First-principles data

single Bi adatom at an A step (with a square microfacet) of Co(0001)
functional: RPBE
energy change for attachment to the step from the lower terrace, relative to the terrace site: -0.584 eV

single Au adatom at an A step (with a square microfacet) of Ag(111)
functional: DFT-PBEsol
energy change for attachment to the step from the lower terrace, relative to the terrace site: -0.636 eV

a single Bi adatom at an A step (with a square microfacet) of Os(0001)
functional: r²SCAN+rVV10
energy change for attachment to the step from the lower terrace, relative to the terrace site: -1.209 eV